Formula; Space group; Method; Cell volume per atom [Å3/atom]
trigonal ordered Mg0.5Cd0.5S; P3m1, #156; AM05; 24.3
cubic CuIn2; Fm-3m, #225; r2SCAN meta-GGA; 20.8